First-principles data

formula	space group	case	method	result
Hf2SSe2Te	P3m1	neutral v_Se (site 1 of 2), 24-atom supercell	r2SCAN+D3(BJ)	density of electronic states g(E) within roughly 0.4 eV on either side of the Fermi level 0.282 states/eV per atom
Ti2WNbSi4	Pmm2	-	vdW-DF-C09	density of electronic states g(E) within roughly 0.4 eV on either side of the Fermi level 0.491 states/eV per atom
CaCuP	P63/mmc	Hg_Cu, on 1 of 8 sublattice sites	DFT-PBEsol	density of electronic states g(E) within roughly 0.4 eV on either side of the Fermi level 0.300 states/eV per atom
Ga3Al3N5P	P3m1	neutral N_i, 36-atom supercell	DFT (LDA)	density of electronic states g(E) within roughly 0.4 eV on either side of the Fermi level 0.082 states/eV per atom
Pb2RuTaO6	P4/mmm	-	BLYP	density of electronic states g(E) within roughly 0.4 eV on either side of the Fermi level 0.295 states/eV per atom; spin polarisation near the Fermi level -29.76 %; largest atomic spin magnetic moment 0.618 Bohr magnetons
Zr4C3N	R-3m	neutral C vacancy (site 2 of 2), 32-atom cell	DFT (LDA)	density of electronic states g(E) within roughly 0.4 eV on either side of the Fermi level 0.239 states/eV per atom
ZrMoN2	P-6	Pb_Zr (3-fold site), x_Pb = 11.1%	MS2	density of electronic states g(E) within roughly 0.4 eV on either side of the Fermi level 0.259 states/eV per atom
Co8IrAg2Cu	Pm	-	DFT-PBE	density of electronic states g(E) within roughly 0.4 eV on either side of the Fermi level 0.987 states/eV per atom; spin polarisation near the Fermi level -51.00 %; largest atomic spin magnetic moment 1.725 Bohr magnetons
Hf2Zr2CN3	R-3m	neutral v_Zr, 32-atom supercell	optB88-vdW	density of electronic states g(E) within roughly 0.4 eV on either side of the Fermi level 0.239 states/eV per atom
ordered PtGe0.5Si0.5	Pmc21	In_Ge, on 1 of 8 sublattice sites	r2SCAN+SOC	density of electronic states g(E) within roughly 0.4 eV on either side of the Fermi level 0.231 states/eV per atom
Hf2ZrCN2	I4mm	Ti substituting for Hf (next to 1 C and 5 N), 25% Ti	DFT (r2SCAN)	density of electronic states g(E) within roughly 0.4 eV on either side of the Fermi level 0.276 states/eV per atom
NbWS3Se	Pmm2	-	SCAN	density of electronic states g(E) within roughly 0.4 eV on either side of the Fermi level 0.370 states/eV per atom